Task: estimate the ωB97X-D3(BJ) result for the first-order saddle point for formation of AlH(CH2)(CH3) and HBr from AlH(CH3)2 and atomic Br via gas-phase abstraction (doublet pathway).
Answer: imaginary frequency magnitude 201 cm⁻¹, r(Al–Br) for the extra bond linking the two reactants 2.85 angstrom, Mayer bond order of the additional Al–Br bond between the two reactants 0.26, total Hirshfeld charge of the reactant 1 fragment -0.03 e and sum of atomic spin populations over the first reactant 0.92

Q: What does r²SCAN+rVV10 give for the band of the Mo-F stretch of F bonded to Mo and Ru (the higher in wavenumber of 2 such; one mode per cell) at the reacting site after the step MoF6 → MoF5* + F* on Ru(0001) with no preadsorbed species (1.0 nm² per periodic cell) (remark: such values missed their lab check in r2SCAN+rVV10; the product may have lower forms)?
A: The ω_harm is 505 cm⁻¹.